Computed values

Task: estimate the LDA result for Pt substituting for Ni in RuNi [R-3m] (under -0.8% of biaxial strain in the (0001) plane ({111} on the underlying cubic axes), 25% Pt).
Answer: unit cell dimension a 2.549 angstrom, c 12.88 angstrom, doped-site bond distance d_avg, averaged over the 12 nearest neighbours 2.576 angstrom and per-atom volume change ΔV/V0 3.788 %